Task: estimate the r²SCAN result for NbFe2Rh3 in C2/m, No. 12 (remark: the magnetic order is undecided).
Answer: largest atom-resolved magnetic moment 3.17 μ_B, magnetisation μ0M 0.91 T and magnitude of the spin polarization at the Fermi level 44 %

Q: What does r²SCAN give for a (101)-oriented Th2C2Sb surface in C2/c, No. 15?
A: The workfunction is 3.25 eV.

Q: What does r2SCAN+rVV10 give for BiCu3SnS4 in P-42m, No. 111?
A: The cell volume per atom is 21.9 Å3/atom.

Task: estimate the r2SCAN+rVV10 result for NiN2O2F4 in Pnnm, No. 58.
Answer: calculated density 3.16 g/cm^3, energy above the convex hull of competing phases 25 meV atom⁻¹ and atomization energy per atom 3.74 eV per atom

Q: What does r2SCAN+rVV10 give for LiBi2AsTe2 in P-3m1, No. 164?
A: The modulus of elasticity in shear is 27 GPa and the Young's modulus (Y) is 68 GPa.

Task: estimate the r²SCAN result for Ag16Zn15MnF48 in I4/mmm, No. 139 (remark: the magnetic order is undecided).
Answer: largest atom-resolved magnetic moment 3.94 μ_B, magnetisation μ0M 0.06 T and energy gain of the FM state over the most stable alternative spin configuration 0.0 meV per magnetic atom

Q: What does r²SCAN give for Mg4Mn3Ga3Ge2 in P-6m2, No. 187?
A: The calculated density is 4.87 g/cm^3, the atomization energy per atom is 2.76 eV per atom and the electronic DOS g(EF) is 0.461 per eV per atom.

Task: estimate the r²SCAN result for Zr2GeO6 in Pbcn, No. 60.
Answer: calculated density 6.05 g/cm^3, energy above the convex hull of competing phases 49 meV atom⁻¹ and atomization energy per atom 6.65 eV per atom

Q: What does HSE06 give for FrAcPo2 in Fm-3m, No. 225?
A: The calculated smallest direct band-gap energy Eg,dir is 1.24 eV and the calculated band gap in the presence of spin-orbit coupling is 0.62 eV.

Q: What does r²SCAN give for NaNi3Al4O12 in Amm2, No. 38 (remark: the magnetic order is undecided)?
A: The largest atom-resolved magnetic moment is 1.93 μ_B, the magnetisation μ0M is 0.17 T and the energy gain of the FM state over the most stable alternative spin configuration is 0.0 meV per magnetic atom.

Task: estimate the r²SCAN result for SrSc2SiO6 in P-1.
Answer: heat of formation -3.49 eV per atom

Task: estimate the r2SCAN+rVV10 result for Mn2VTe5 in P-6m2, No. 187.
Answer: heat of formation -0.39 eV per atom